[DFT-HSE06] TlBi7In3IrTa4O28 (space group P1): total magnetic moment per atom = 0.00 μB/atom
[DFT-r2SCAN] Cu4Be (space group C2/m, monoclinic): total magnetic moment per atom = 0.00 μB/atom
[r2SCAN+rVV10] CuAlBPN4 (space group I-4, tetragonal): total magnetic moment per atom = 0.00 μB/atom
[r2SCAN+rVV10] Cs2Cu2TiGeO6 (space group Cm): total magnetic moment per atom = 0.00 μB/atom
[DFT-r2SCAN] Nb10NiSi5 (space group I422, tetragonal): total magnetic moment per atom = 0.00 μB/atom
[DFT-r2SCAN] Ag23PbTcSb7O32 (space group C2, monoclinic) (remark: the magnetic order is undecided): total magnetic moment per atom = 0.05 μB/atom
[HSEsol] CaSi2Se5 (space group Cmce, orthorhombic): total magnetic moment per atom = 0.00 μB/atom
[DFT-r2SCAN] Ti3Pd2C2 (space group R-3m, rhombohedral): total magnetic moment per atom = 0.00 μB/atom